Compound, Case, Functional, Remark, Quadrupole coupling C_Q of ⁶⁷Zn [MHz]
amorphous InGaZnO4 (cooled at 270 K/ps), "Zn atom (bonded to 4 O; 3.81 Å from the defect) at an O vacancy (charge +2; the missing O was bonded to 2 In and 1 Zn; nearest metals Zn at 2.0 Å, In at 2.5 Å, In at 2.6 Å, Zn at 2.8 Å and Zn at 3.0 Å)", HSE06 on r²SCAN geometries, such values missed their lab check; a learned potential made the glass; includes a lasting rearrangement of the glass, 30.1